Simulation summary

At the harmonic transition-state theory on optB88-vdW//rev-vdW-DF2 level, the reaction BH3* → BH2* + H* on Mo(110) precovered with 7.1 F per nm² (1.12 nm² cell) (remark: the same calculation in rev-vdW-DF2 missed its lab check on clean surfaces' barriers; the layer rearranges into a higher form than its reference, and a lower one may exist) shows a log10 of the forward rate constant in s⁻¹ (200 °C) of 10.5, a log10 of the forward rate constant in s⁻¹ (300 °C) of 11.0, a log10 of the forward rate constant in s⁻¹ (400 °C) of 11.4 and a log10 of the backward rate constant in s⁻¹ (300 °C, per site at unit coverages) of 9.8.
At the harmonic transition-state theory on rev-vdW-DF2 level, detachment of C<sub>2</sub>H<sub>4</sub> from surface-bound Rh(C<sub>2</sub>H<sub>4</sub>), with both C<sub>2</sub>H<sub>4</sub> and Rh staying adsorbed, on Rh(211) (remark: this method missed its lab check on barriers; the saddle is mainly another motion than the bond's breaking) shows a log10 of the forward rate constant in s⁻¹ (200 °C) of 7.5, a log10 of the forward rate constant in s⁻¹ (300 °C) of 8.4, a log10 of the forward rate constant in s⁻¹ (400 °C) of 9.0 and a log10 of the backward rate constant in s⁻¹ (300 °C, per site at unit coverages) of 8.3.
At the harmonic transition-state theory on optB88-vdW//rev-vdW-DF2 level, SiF<sub>2</sub>I* → SiF<sub>2</sub>* + I* on the Ni/Si-terminated NiSi(010) surface (lattice parameters b < a < c) (remark: the same calculation in rev-vdW-DF2 missed its lab check on barriers) shows a log10 of the forward rate constant in s⁻¹ (200 °C) of 10.5, a log10 of the forward rate constant in s⁻¹ (300 °C) of 10.9, a log10 of the forward rate constant in s⁻¹ (400 °C) of 11.1 and a log10 of the backward rate constant in s⁻¹ (300 °C, per site at unit coverages) of 6.2.
According to harmonic transition-state theory on RPBE//rev-vdW-DF2, cleavage of Al(C<sub>2</sub>H<sub>5</sub>)<sub>2</sub>F* into Al(C<sub>2</sub>H<sub>5</sub>)F* and C<sub>2</sub>H<sub>5</sub>* on γ-TiAl(110) terminated by Al has a log10 of the forward rate constant in s⁻¹ (200 °C) of 12.3, a log10 of the forward rate constant in s⁻¹ (300 °C) of 12.4, a log10 of the forward rate constant in s⁻¹ (400 °C) of 12.5, a log10 of the backward rate constant in s⁻¹ (300 °C, per site at unit coverages) of 10.0 and a log10 of the reaction probability per collision from the gas (300 °C) of -1.4.
At the harmonic transition-state theory on r2SCAN+rVV10//rev-vdW-DF2 level, the dissociation of adsorbed CH<sub>3</sub>CH<sub>2</sub>OH into adsorbed CH<sub>3</sub>CHOH and H on Ru(0001) at an EtCp precoverage of 1.9 nm⁻² (surface cell area 1.59 nm²) (remark: the same calculation in rev-vdW-DF2 missed its lab check on clean surfaces' barriers) shows a log10 of the forward rate constant in s⁻¹ (200 °C) of 3.6, a log10 of the forward rate constant in s⁻¹ (300 °C) of 5.2, a log10 of the forward rate constant in s⁻¹ (400 °C) of 6.3, a log10 of the backward rate constant in s⁻¹ (300 °C, per site at unit coverages) of 2.4 and a log10 of the reaction probability per collision from the gas (300 °C, if the layer doesn't block it) of -4.6.
At the harmonic transition-state theory on RPBE//rev-vdW-DF2 level, the decomposition of surface-bound CH<sub>3</sub>CH to surface-bound CH<sub>3</sub>C and hydrogen adatom on Pt(111) shows a log10 of the forward rate constant in s⁻¹ (200 °C) of 11.1, a log10 of the forward rate constant in s⁻¹ (300 °C) of 11.4, a log10 of the forward rate constant in s⁻¹ (400 °C) of 11.6 and a log10 of the backward rate constant in s⁻¹ (300 °C, per site at unit coverages) of 3.4.
At the harmonic transition-state theory on RPBE//rev-vdW-DF2 level, CHNH<sub>2</sub>* → NH<sub>2</sub>* + CH* on Si-terminated RhSi(011) (MnP-type, b < a < c) shows a log10 of the forward rate constant in s⁻¹ (200 °C) of 2.4, a log10 of the forward rate constant in s⁻¹ (300 °C) of 4.2, a log10 of the forward rate constant in s⁻¹ (400 °C) of 5.4 and a log10 of the backward rate constant in s⁻¹ (300 °C, per site at unit coverages) of 2.5.
According to harmonic transition-state theory on r2SCAN+rVV10//rev-vdW-DF2, CH<sub>2</sub>CH_ads → C<sub>2</sub>H<sub>2</sub>_ads + H_ads on silicon-terminated tetragonal MoSi<sub>2</sub>(112) (remark: the same calculation in rev-vdW-DF2 missed its lab check on barriers; the surface itself rearranges) has a log10 of the forward rate constant in s⁻¹ (200 °C) of -2.0, a log10 of the forward rate constant in s⁻¹ (300 °C) of 0.4, a log10 of the forward rate constant in s⁻¹ (400 °C) of 2.1 and a log10 of the backward rate constant in s⁻¹ (300 °C, per site at unit coverages) of -1.0.
According to harmonic transition-state theory on RPBE//rev-vdW-DF2, the reaction cyclo[C(CHC)CHCHCHCH]* → cyclo[C(CHC)CCHCHCH]* + H* on Al-terminated RuAl(100) (remark: the program warned about an electronic state) has a log10 of the forward rate constant in s⁻¹ (200 °C) of -1.6, a log10 of the forward rate constant in s⁻¹ (300 °C) of 0.9, a log10 of the forward rate constant in s⁻¹ (400 °C) of 2.6 and a log10 of the backward rate constant in s⁻¹ (300 °C, per site at unit coverages) of 3.7.
According to harmonic transition-state theory on r2SCAN+rVV10//rev-vdW-DF2, dissociation of adsorbed CH<sub>2</sub>C(CH)NCH into CHC(CH)NCH* and H* on Si-terminated CoSi<sub>2</sub>(111) (remark: the same calculation in rev-vdW-DF2 missed its lab check on barriers) has a log10 of the forward rate constant in s⁻¹ (200 °C) of 5.1, a log10 of the forward rate constant in s⁻¹ (300 °C) of 6.6, a log10 of the forward rate constant in s⁻¹ (400 °C) of 7.6 and a log10 of the backward rate constant in s⁻¹ (300 °C, per site at unit coverages) of 8.4.
According to harmonic transition-state theory on optB88-vdW//rev-vdW-DF2, COOH(ads) → CO(ads) + OH(ads) on Si-terminated t-WSi<sub>2</sub>(112) (remark: the same calculation in rev-vdW-DF2 missed its lab check on barriers) has a log10 of the forward rate constant in s⁻¹ (200 °C) of 6.5, a log10 of the forward rate constant in s⁻¹ (300 °C) of 7.9, a log10 of the forward rate constant in s⁻¹ (400 °C) of 8.9 and a log10 of the backward rate constant in s⁻¹ (300 °C, per site at unit coverages) of -1.4.
At the harmonic transition-state theory on r2SCAN+rVV10//rev-vdW-DF2 level, the surface reaction Ta(CH<sub>3</sub>)<sub>2</sub>Cl(a) → Ta(CH<sub>3</sub>)<sub>2</sub>(a) + Cl(a) on the N termination of ε-TaN(10-11) (remark: the same calculation in rev-vdW-DF2 missed its lab check on barriers) shows a log10 of the forward rate constant in s⁻¹ (200 °C) of 11.0, a log10 of the forward rate constant in s⁻¹ (300 °C) of 11.4, a log10 of the forward rate constant in s⁻¹ (400 °C) of 11.7 and a log10 of the backward rate constant in s⁻¹ (300 °C, per site at unit coverages) of 6.6.
At the harmonic transition-state theory on r2SCAN+rVV10//rev-vdW-DF2 level, the reaction Ir(Me-amd)(CO)* → Ir(CO)* + Me-amd* on Ir(111) (Me-amd: N,N'-dimethylacetamidinate) (remark: the same calculation in rev-vdW-DF2 missed its lab check on barriers) shows a log10 of the forward rate constant in s⁻¹ (200 °C) of 10.5, a log10 of the forward rate constant in s⁻¹ (300 °C) of 11.1, a log10 of the forward rate constant in s⁻¹ (400 °C) of 11.4 and a log10 of the backward rate constant in s⁻¹ (300 °C, per site at unit coverages) of 12.0.
According to harmonic transition-state theory on RPBE//rev-vdW-DF2, the decomposition of surface-bound SiCl<sub>2</sub>(CH<sub>3</sub>)<sub>2</sub> to surface-bound SiCl(CH<sub>3</sub>)<sub>2</sub> and chlorine adatom on W(110) (remark: the reactant is unbound in this method, so this means little) has a log10 of the forward rate constant in s⁻¹ (200 °C) of 5.6, a log10 of the forward rate constant in s⁻¹ (300 °C) of 6.8 and a log10 of the forward rate constant in s⁻¹ (400 °C) of 7.6.
At the harmonic transition-state theory on RPBE//rev-vdW-DF2 level, CH<sub>2</sub>CHC* decomposition to CHCHC* + H* on the Si termination of C49-TiSi<sub>2</sub>(021) in the a < c < b cell setting shows a log10 of the forward rate constant in s⁻¹ (200 °C) of 3.1, a log10 of the forward rate constant in s⁻¹ (300 °C) of 4.8, a log10 of the forward rate constant in s⁻¹ (400 °C) of 6.0 and a log10 of the backward rate constant in s⁻¹ (300 °C, per site at unit coverages) of 2.9.
According to harmonic transition-state theory on rev-vdW-DF2, the reaction AlI2* → AlI* + I* on Al/Ir-terminated IrAl(110) (remark: this method missed its lab check on barriers; DFT didn't follow the whole path) has a log10 of the forward rate constant in s⁻¹ (200 °C) of 10.6, a log10 of the forward rate constant in s⁻¹ (300 °C) of 10.9, a log10 of the forward rate constant in s⁻¹ (400 °C) of 11.1 and a log10 of the backward rate constant in s⁻¹ (300 °C, per site at unit coverages) of 6.7.
At the harmonic transition-state theory on RPBE//rev-vdW-DF2 level, the decomposition of surface-bound SiCl<sub>3</sub> to surface-bound SiCl<sub>2</sub> and chlorine adatom on Co(0001) shows a log10 of the forward rate constant in s⁻¹ (200 °C) of 11.1, a log10 of the forward rate constant in s⁻¹ (300 °C) of 11.4, a log10 of the forward rate constant in s⁻¹ (400 °C) of 11.5 and a log10 of the backward rate constant in s⁻¹ (300 °C, per site at unit coverages) of 6.9.
According to harmonic transition-state theory on r2SCAN+rVV10//rev-vdW-DF2, the decomposition of surface-bound CH<sub>3</sub>C(O)CHC(O)CH<sub>2</sub>O to surface-bound CH<sub>3</sub>C(O)CHC(O)CHO and hydrogen adatom on Cu(111) (remark: the same calculation in rev-vdW-DF2 missed its lab check on barriers) has a log10 of the forward rate constant in s⁻¹ (200 °C) of 5.2, a log10 of the forward rate constant in s⁻¹ (300 °C) of 6.6, a log10 of the forward rate constant in s⁻¹ (400 °C) of 7.6 and a log10 of the backward rate constant in s⁻¹ (300 °C, per site at unit coverages) of 7.9.
According to harmonic transition-state theory on RPBE//rev-vdW-DF2, the reaction MoH(Cp)* → MoH* + (Cp)* on Si-terminated Mo3Si(110) has a log10 of the forward rate constant in s⁻¹ (200 °C) of -13.0, a log10 of the forward rate constant in s⁻¹ (300 °C) of -8.4, a log10 of the forward rate constant in s⁻¹ (400 °C) of -5.1 and a log10 of the backward rate constant in s⁻¹ (300 °C, per site at unit coverages) of 8.9.
According to harmonic transition-state theory on optB88-vdW//rev-vdW-DF2, the reaction SiFI3(a) → SiI3(a) + F(a) on δ-Ni2Si(100), Ni termination, b < a < c axis convention (remark: the same calculation in rev-vdW-DF2 missed its lab check on barriers; only an estimate, as no saddle converged; further bonds break past the saddle) has a log10 of the forward rate constant in s⁻¹ (200 °C) of 7.3, a log10 of the forward rate constant in s⁻¹ (300 °C) of 8.3, a log10 of the forward rate constant in s⁻¹ (400 °C) of 9.0, a log10 of the backward rate constant in s⁻¹ (300 °C, per site at unit coverages) of 2.5 and a log10 of the reaction probability per collision from the gas (300 °C) of 0.0.
According to harmonic transition-state theory on RPBE//rev-vdW-DF2, the reaction Al(C2H5)3F* → Al(C2H5)3* + F* on Al/Rh-terminated RhAl(110) (remark: a bond is so stretched that an adsorbate may be little more than its pieces) has a log10 of the forward rate constant in s⁻¹ (200 °C) of 8.8, a log10 of the forward rate constant in s⁻¹ (300 °C) of 9.5 and a log10 of the forward rate constant in s⁻¹ (400 °C) of 10.0.
According to harmonic transition-state theory on rev-vdW-DF2, the reaction H2* + F* → HF* + H* on Ru/Si-terminated CsCl-type RuSi(110) (remark: this method missed its lab check on barriers) has a log10 of the forward rate constant in s⁻¹ (200 °C, per site at unit coverages) of 2.9, a log10 of the forward rate constant in s⁻¹ (300 °C, per site at unit coverages) of 4.6, a log10 of the forward rate constant in s⁻¹ (400 °C, per site at unit coverages) of 5.8 and a log10 of the backward rate constant in s⁻¹ (300 °C, per site at unit coverages) of 9.4.
At the harmonic transition-state theory on RPBE//rev-vdW-DF2 level, the elementary step MoF<sub>2</sub>* + H* → MoF* + HF* on β-Mo<sub>2</sub>N(001) with mixed Mo/N termination shows a log10 of the forward rate constant in s⁻¹ (200 °C, per site at unit coverages) of -2.9, a log10 of the forward rate constant in s⁻¹ (300 °C, per site at unit coverages) of 0.1, a log10 of the forward rate constant in s⁻¹ (400 °C, per site at unit coverages) of 2.3 and a log10 of the backward rate constant in s⁻¹ (300 °C, per site at unit coverages) of 11.0.
According to harmonic transition-state theory on rev-vdW-DF2, the reaction tmeda* → CH3N(CH3)CH2CHN(CH3)CH3* + H* on Ni(111) (tmeda: tetramethylethylenediamine) (remark: this method missed its lab check on barriers) has a log10 of the forward rate constant in s⁻¹ (200 °C) of 9.8, a log10 of the forward rate constant in s⁻¹ (300 °C) of 10.6, a log10 of the forward rate constant in s⁻¹ (400 °C) of 11.2, a log10 of the backward rate constant in s⁻¹ (300 °C, per site at unit coverages) of 7.6 and a log10 of the reaction probability per collision from the gas (300 °C) of 0.0.
At the harmonic transition-state theory on RPBE//rev-vdW-DF2 level, the reaction Ni(CH3C(CH2)CH3)Cl* → NiCl* + CH3C(CH2)CH3* on Al/Ni-terminated NiAl(110) (remark: only an estimate, as no saddle converged) shows a log10 of the forward rate constant in s⁻¹ (200 °C) of -2.6, a log10 of the forward rate constant in s⁻¹ (300 °C) of 0.2, a log10 of the forward rate constant in s⁻¹ (400 °C) of 2.2 and a log10 of the backward rate constant in s⁻¹ (300 °C, per site at unit coverages) of 4.7.
At the harmonic transition-state theory on RPBE//rev-vdW-DF2 level, the surface step SiO(ads) → O(ads) + Si(ads) on NbSi<sub>2</sub>(10-12) with Si termination (remark: the surface itself rearranges) shows a log10 of the forward rate constant in s⁻¹ (200 °C) of 8.5, a log10 of the forward rate constant in s⁻¹ (300 °C) of 9.2, a log10 of the forward rate constant in s⁻¹ (400 °C) of 9.8, a log10 of the backward rate constant in s⁻¹ (300 °C, per site at unit coverages) of 6.3 and a log10 of the reaction probability per collision from the gas (300 °C) of 0.0.
According to harmonic transition-state theory on optB88-vdW//rev-vdW-DF2, the dissociation step *Co(PF<sub>3</sub>)<sub>2</sub> → *Co(PF<sub>3</sub>) + *PF<sub>3</sub> on the (110) facet of CoAl terminated by both Al and Co (remark: the same calculation in rev-vdW-DF2 missed its lab check on barriers; an earlier saddle may be higher; the saddle is mainly another motion than the bond's breaking) has a log10 of the forward rate constant in s⁻¹ (200 °C) of 9.9, a log10 of the forward rate constant in s⁻¹ (300 °C) of 10.4, a log10 of the forward rate constant in s⁻¹ (400 °C) of 10.7 and a log10 of the backward rate constant in s⁻¹ (300 °C, per site at unit coverages) of 7.5.
At the harmonic transition-state theory on RPBE//rev-vdW-DF2 level, Ti(CH<sub>3</sub>)(NH<sub>2</sub>)Cl<sub>3</sub>* → Ti(CH<sub>3</sub>)(NH)Cl<sub>3</sub>* + H* on N/Ti-terminated TiN(100) shows a log10 of the forward rate constant in s⁻¹ (200 °C) of -0.8, a log10 of the forward rate constant in s⁻¹ (300 °C) of 1.6, a log10 of the forward rate constant in s⁻¹ (400 °C) of 3.3 and a log10 of the backward rate constant in s⁻¹ (300 °C, per site at unit coverages) of 6.9.
At the harmonic transition-state theory on optB88-vdW//rev-vdW-DF2 level, Al(CH<sub>3</sub>)ClI(a) → Al(CH<sub>3</sub>)Cl(a) + I(a) on the Al-terminated (001) face of θ-CuAl<sub>2</sub> (remark: the same calculation in rev-vdW-DF2 missed its lab check on barriers) shows a log10 of the forward rate constant in s⁻¹ (200 °C) of 10.8, a log10 of the forward rate constant in s⁻¹ (300 °C) of 11.1, a log10 of the forward rate constant in s⁻¹ (400 °C) of 11.4, a log10 of the backward rate constant in s⁻¹ (300 °C, per site at unit coverages) of 11.5 and a log10 of the reaction probability per collision from the gas (300 °C) of 0.0.
At the harmonic transition-state theory on RPBE//rev-vdW-DF2 level, the conversion of H<sub>2</sub>* + Cl* to HCl* + H* over PtSi(011) with Si termination (b the shortest axis, c the longest) shows a log10 of the forward rate constant in s⁻¹ (200 °C, per site at unit coverages) of -2.6, a log10 of the forward rate constant in s⁻¹ (300 °C, per site at unit coverages) of -0.5, a log10 of the forward rate constant in s⁻¹ (400 °C, per site at unit coverages) of 0.9 and a log10 of the backward rate constant in s⁻¹ (300 °C, per site at unit coverages) of 7.8.
At the harmonic transition-state theory on optB88-vdW//rev-vdW-DF2 level, hydrogen transfer from CH<sub>3</sub>CH<sub>2</sub>CH<sub>2</sub>* to the Sc/Si-terminated ScSi(010) surface (c < a < b axis convention) to give CH<sub>3</sub>CH<sub>2</sub>CH* and H* (remark: the same calculation in rev-vdW-DF2 missed its lab check on barriers; the program warned about an electronic state) shows a log10 of the forward rate constant in s⁻¹ (200 °C) of -2.5, a log10 of the forward rate constant in s⁻¹ (300 °C) of 0.3, a log10 of the forward rate constant in s⁻¹ (400 °C) of 2.2 and a log10 of the backward rate constant in s⁻¹ (300 °C, per site at unit coverages) of 5.8.